At the PBE+D3(BJ) level, a freestanding sheet of AlBAs2 (on the lattice of AlBP2) shows an ionization energy of 4.81 eV.
At the HSE level, a freestanding sheet of WSSe (+2% biaxial strain in its plane) (remark: doubtful: the step to a band edge, which was taken from another method's bands, may not hold here) shows an ionization energy of 6.19 eV.
According to r2SCAN+D3(BJ), a freestanding sheet of Ga6TeSe2S3 (-0.8% uniaxial strain along a shortest lattice vector) (remark: doubtful) has an ionization energy of 6.28 eV.
According to revPBE, a freestanding sheet of WMoSe4 has an ionization energy of 5.13 eV.
At the HSE level, a sheet of PtZrTiS6 (+0.75% biaxial strain in its plane) shows an ionization energy of 6.83 eV.
At the HSE level, a freestanding sheet of HfSSe (remark: doubtful) shows an ionization energy of 6.37 eV.
According to HSE06@PBE, a freestanding sheet of gallium(II) sulfide has an ionization energy of 6.73 eV.
According to r²SCAN, a sheet of CaSn3O4 (+3% biaxial strain in its plane) (remark: doubtful) has an ionization energy of 5.26 eV.
According to r²SCAN, a freestanding sheet of PbSnCl4 (+2% uniaxial strain along a shortest lattice vector) has an ionization energy of 7.01 eV.
According to GGA-PBEsol, a sheet of Bi2Te3 has an ionization energy of 5.40 eV.
At the PBE+D3(BJ) level, a freestanding sheet of SnBrI (on the lattice of PbBrI) (remark: doubtful) shows an ionization energy of 6.13 eV.
At the HSE06@PBE level, a freestanding sheet of gallium nitride shows an ionization energy of 6.21 eV.
At the MS2 level, a sheet of WMoS4 shows an ionization energy of 5.96 eV.
According to r²SCAN, a sheet of PbBrI (remark: doubtful) has an ionization energy of 7.09 eV.
At the GGA-PBEsol level, a freestanding sheet of HfSeTe (+4.8% biaxial strain in its plane) (remark: doubtful) shows an ionization energy of 4.95 eV.
According to r2SCAN+D3(BJ), a freestanding sheet of arsenic(III) sulfide has an ionization energy of 5.84 eV.
At the HSE level, a freestanding sheet of SnSiSSe3 (on the lattice of SnGeSSe3) (remark: doubtful: this k-mesh is coarse for a metal) shows an ionization energy of 6.29 eV.
At the GGA-PBE level, a freestanding sheet of bismuth(III) sulfide (+2.4% biaxial strain in its plane) shows an ionization energy of 6.53 eV.
According to r²SCAN, a freestanding sheet of indium monoselenide (+1.6% uniaxial strain in its plane, at right angles to a shortest lattice vector) has an ionization energy of 6.19 eV.
According to GGA-PBE, a freestanding sheet of Sb2SeTe2 (remark: doubtful) has an ionization energy of 5.00 eV.
According to SCAN, a sheet of InS has an ionization energy of 6.61 eV.
At the GGA-PBEsol level, a freestanding sheet of stannous sulfate (+0.5% biaxial strain in its plane) shows an ionization energy of 7.97 eV.
At the optB86b-vdW level, a freestanding sheet of SnPS3 shows an ionization energy of 5.95 eV.
According to GGA-PBEsol, a freestanding sheet of CdSn3O4 (-2% uniaxial strain in its plane, at right angles to a shortest lattice vector) (remark: doubtful) has an ionization energy of 4.49 eV.
At the GGA-PBEsol level, a freestanding sheet of ScBiSe2Te (remark: doubtful) shows an ionization energy of 4.83 eV.
According to GGA-PBE, a freestanding sheet of SnSb2Te4 has an ionization energy of 4.94 eV.
At the PW91 level, a freestanding sheet of PtPdSe2S2 (+1.5% uniaxial strain along a shortest lattice vector) (remark: doubtful) shows an ionization energy of 5.79 eV.
At the HSE level, a freestanding sheet of germanium selenide shows an ionization energy of 4.44 eV.
At the MS2 level, a freestanding sheet of GeBi2Te4 (remark: doubtful) shows an ionization energy of 5.29 eV.
At the GGA-PBE level, a freestanding sheet of Ga4N3Cl3 (remark: doubtful) shows an ionization energy of 6.55 eV.
At the HSE06@PBE level, a freestanding sheet of In4Se3S (remark: doubtful) shows an ionization energy of 6.42 eV.
At the RPBE+D3 level, a freestanding sheet of BiSbSeTe2 (+0.8% uniaxial strain in its plane, at right angles to a shortest lattice vector) (remark: doubtful: the k-points may have missed a band edge, or a crossing of bands) shows an ionization energy of 5.22 eV.